DFT results

formula & space group & system & method & result \\
\hline
cesium osmium phosphide CsOs₂P₂ & I4/mmm, tetragonal & no spin & DFT (r2SCAN) & density 8.38 g/cm³; cohesive energy 5.21 eV/atom; states at Fermi level 0.49 per eV per atom \\
Zr4I5Br3 & Pm & - & HSEsol & volume 30 Å³/atom \\
UGaAl intermetallic & P6/mmm, hexagonal & - & DFT (r2SCAN) & largest atomic moment 2.53 μB; magnetisation 0.00 T; size of the spin polarisation at Fermi level 0.0 %; lead of parallel spins over the best other order -73 meV per magnetic atom \\
KCrSe2 & R-3m & - & DFT (r2SCAN) & spin polarisation of a current along its best direction 0.0 %; largest altermagnetic splitting 0.00 eV; mean altermagnetic splitting 0.000 eV \\